{"compound": "Ag3NbO4", "space_group": "No. 15", "method": "r²SCAN", "ratio of bulk to shear moduli (K/G)": 4.54, "v_l [km s⁻¹]": 3.44, "transverse elastic wave velocity v_t [km s⁻¹]": 1.42, "v_m [km s⁻¹]": 1.60, "characteristic Debye temperature Θ [K]": 192, "minimum lattice thermal conductivity [W/mK]": 0.56}
{"compound": "FeCoPt", "space_group": "I4mm", "method": "r²SCAN", "remark": "metallic, and in good metals electrons carry most of the heat", "ratio of bulk to shear moduli (K/G)": 2.68, "v_l [km s⁻¹]": 4.89, "transverse elastic wave velocity v_t [km s⁻¹]": 2.44, "v_m [km s⁻¹]": 2.74, "characteristic Debye temperature Θ [K]": 347, "minimum lattice thermal conductivity [W/mK]": 0.99}
{"compound": "TlPO3", "space_group": "P-421c", "method": "r²SCAN", "ratio of bulk to shear moduli (K/G)": 3.60, "v_l [km s⁻¹]": 2.46, "transverse elastic wave velocity v_t [km s⁻¹]": 1.11, "v_m [km s⁻¹]": 1.25, "characteristic Debye temperature Θ [K]": 147, "minimum lattice thermal conductivity [W/mK]": 0.41}
{"compound": "Pd6Sn2P", "space_group": "No. 189", "method": "r²SCAN", "remark": "metallic, and in good metals electrons carry most of the heat", "ratio of bulk to shear moduli (K/G)": 3.45, "v_l [km s⁻¹]": 4.57, "transverse elastic wave velocity v_t [km s⁻¹]": 2.09, "v_m [km s⁻¹]": 2.36, "characteristic Debye temperature Θ [K]": 278, "minimum lattice thermal conductivity [W/mK]": 0.76}
{"compound": "CuZn2MnSe4", "space_group": "No. 121", "method": "r²SCAN", "remark": "metallic, and in good metals electrons carry most of the heat", "ratio of bulk to shear moduli (K/G)": 3.33, "v_l [km s⁻¹]": 4.11, "transverse elastic wave velocity v_t [km s⁻¹]": 1.90, "v_m [km s⁻¹]": 2.14, "characteristic Debye temperature Θ [K]": 226, "minimum lattice thermal conductivity [W/mK]": 0.55}
{"compound": "Li3In(BO3)2", "space_group": "No. 14", "method": "r²SCAN", "ratio of bulk to shear moduli (K/G)": 1.88, "v_l [km s⁻¹]": 6.52, "transverse elastic wave velocity v_t [km s⁻¹]": 3.64, "v_m [km s⁻¹]": 4.05, "characteristic Debye temperature Θ [K]": 565, "minimum lattice thermal conductivity [W/mK]": 1.7}
{"compound": "BaIr2GaP", "space_group": "I4mm", "method": "r²SCAN", "remark": "metallic, and in good metals electrons carry most of the heat", "ratio of bulk to shear moduli (K/G)": 1.54, "v_l [km s⁻¹]": 3.89, "transverse elastic wave velocity v_t [km s⁻¹]": 2.29, "v_m [km s⁻¹]": 2.54, "characteristic Debye temperature Θ [K]": 275, "minimum lattice thermal conductivity [W/mK]": 0.62}
{"compound": "Sr2BiVO6", "space_group": "Cmc21", "method": "r²SCAN", "ratio of bulk to shear moduli (K/G)": 2.25, "v_l [km s⁻¹]": 4.18, "transverse elastic wave velocity v_t [km s⁻¹]": 2.21, "v_m [km s⁻¹]": 2.47, "characteristic Debye temperature Θ [K]": 288, "minimum lattice thermal conductivity [W/mK]": 0.74}